First-principles data

At the ωB97X level, HCl3 [P21/m] shows an onset of strong absorption (10 per μm) of 9.474 eV, a reflectance at 589 nm of 4.269 %, a refractive index at 589 nm of 1.521, an extinction coefficient at 589 nm of 0.000, a refractive index at 193 nm of 1.605 and an extinction coefficient at 193 nm of 0.000.
At the GW (G₀W₀@PBEsol) level, orthorhombic BaSr3O8 [Pmm2] (+3.38% shear strain between [001] and [100]) shows an onset of strong absorption (10 per μm) of 6.728 eV, a reflectance at 589 nm of 5.598 %, a refractive index at 589 nm of 1.620, an extinction coefficient at 589 nm of 0.000, a refractive index at 193 nm of 1.796 and an extinction coefficient at 193 nm of 0.121.
At the LDA level, orthorhombic B4BiAsSb2 [Amm2] (+1.6% biaxial strain in the (001) plane) shows an onset of strong absorption (10 per μm) of 2.403 eV, a reflectance at 589 nm of 38.33 %, a refractive index at 589 nm of 4.247, an extinction coefficient at 589 nm of 0.126, a refractive index at 193 nm of 1.344 and an extinction coefficient at 193 nm of 3.135.
At the r²SCAN+rVV10 level, rhombohedral MnPb3O8 [R-3m] shows an onset of strong absorption (10 per μm) of 2.078 eV, a reflectance at 589 nm of 27.59 %, a refractive index at 589 nm of 3.127, an extinction coefficient at 589 nm of 0.493, a refractive index at 193 nm of 1.743 and an extinction coefficient at 193 nm of 1.026.